DFT (r2SCAN) gives an O atom (bonded to 2 In and 2 Zn at 1.97 to 2.29 Å) in amorphous InGaZnO4 of low density (5.24 g/cm³) (defect-free, quenched sample 5) (remark: such values missed their lab check; a learned potential made the glass) a C_Q (e²qQ/h) of ¹⁷O of -1.84 MHz and an EFG asymmetry parameter η of 0.09.